DFT results

Crystal, Space group, Theory, Maximum local spin magnetic moment μ_spin within a sphere [μ_B]
rhombohedral Co5 O8 Rh1, No. 166, r²SCAN+U, 2.46
orthorhombic Fe1 Hf2 Ti1, No. 44, DFT (r2SCAN), 1.30
rhombohedral Fe4 Ge1 Mn2 Si1, No. 166, DFT (r2SCAN), 2.84
AgFe(CO3)2, R-3, r²SCAN+U, 4.03